Calculated properties

We ran r2SCAN on a neutral Ti vacancy (site 2 of 2) in Ti4BiN2S [P-6m2] (32-atom cell) and found that its mean outward shift of the defect site's first shell of neighbours is 0.058 Å and its largest shift of a host atom is 0.087 Å.